Calculated properties

formula; space group; functional; result
Ta3SiC; Cmcm; r2SCAN meta-GGA; "rigidity modulus 134 GPa; modulus of elasticity in tension 341 GPa"
Hf2Ni2AlSb; I-42d; r2SCAN meta-GGA; "D_calc 9.66 g/cc; decomposition energy ΔE_d (compound minus competing phases) -44 meV atom⁻¹; energy of cohesion 5.40 eV/atom"
Mn4SiB4; Immm; r2SCAN meta-GGA; "rigidity modulus 165 GPa; modulus of elasticity in tension 395 GPa"
Ga2Ti4N3; P-3m1; r2SCAN meta-GGA; formation energy from the elements -1.4 eV/atom